First-principles data

rhombohedral LiO3Ru(11-20) surface (R3c, rhombohedral), 10.0 Å thick film by rev-vdW-DF2 -> density of states within about 0.2 eV of the Fermi energy 0.516 states/eV per atom
tetragonal Al5IrNiRu3 (P4mm, tetragonal) by hybrid DFT (HSE06) -> density of states within about 0.4 eV of the Fermi energy 0.310 states/eV per atom